Calculated properties

monoclinic Ag₂HgSiOTe₂Se [Cm] was studied in GGA-PBEsol, where its alloy formation enthalpy from the Cm parent compounds Ag₂HgSiOTe₃ and Ag₂HgSiOSe₃ equals 2.531 meV/atom.